DFT results

| Formula | Symmetry | System | Theory | Computed band gap [eV] |
|---|---|---|---|---|
| Sr2PtAuGa12 | I4/mmm | +1% biaxial strain in the (100) plane | TASK | 0.00 |
| PdCu2Al3 | P4/mmm | +0.8% biaxial strain in the (001) plane | PBEsol | 0.00 |
| Hf₂Cu₂GeSiSb₂ | P4̄m2 | - | r2SCAN | 0.00 |
| Mo2Re2SSe7 | Cm | +1.6% uniaxial strain along [001] | rev-vdW-DF2 | 0.00 |
| Ba₂Hf₂ZrO₈ | C2/m | - | GW (G0W0 from r2SCAN) | 6.00 |
| BaLiBi | P63/mmc | +3.6% shear strain between [0001] and [1-100] | HSE06 | 1.09 |
| Cd₂Pb₄Se₃S₃ | P1 | in the Cd₂Hg₄Se₃S₃ lattice | r2SCAN | 1.51 |
| C₈H₁₀N₂O₆ | P1 | +1.2% [100] uniaxial strain | M11 | 9.78 |
| Li₂CdSiSe₂Te₂ | Fmm2 | - | WC | 0.84 |
| CuInW₂Se₈ | C2/c | - | HSE06 | 0.00 |
| AlVO4 | I41/amd | - | N12-SX | 4.49 |
| NbTiN | P4/nmm | in the NbCrN lattice | AM05 | 0.00 |